DFT results

## ScW on amorphous ZrO₂
r2SCAN results
remark: a learned potential made the glass; this method failed a lab check: effective work function on HfO₂
effective work function: 3.628 eV